W2CSi (R-3m) | PBEsol | average DOS within approximately ±0.2 eV of the Fermi level 0.621 states/eV per atom | average band velocity magnitude at E_F 5.160 10⁵ m/s